monoclinic InScO3 [#8]; SevenNet-l3i5 (machine-learned potential); B_0 133 GPa
trigonal Pb2BaS3 [#164]; PET-OMat-S (machine-learned potential); B_0 47 GPa
hexagonal Au2Nb [#191], at p = 3 GPa; MACE-MPA-0 (machine-learned potential); B_0 219 GPa
rhombohedral Sb2TeSe [#166]; SevenNet-0 (machine-learned potential) (remark: doubtful: it relaxed to a cell whose proportions differ from the given one's by over 8%); B_0 50 GPa
Ge4Sn [I-4m2]; DFT-LDA; B_0 64 GPa
cubic ZnTi3 [#221], with the lattice vectors of Ti3Au; DFT (PBEsol); B_0 101 GPa
cubic tricesium bismuthide (Cs3Bi) [#225]; SevenNet-l3i5 (machine-learned potential); B_0 20 GPa
cubic Nb3Ta [#223]; DFT (PBEsol); B_0 185 GPa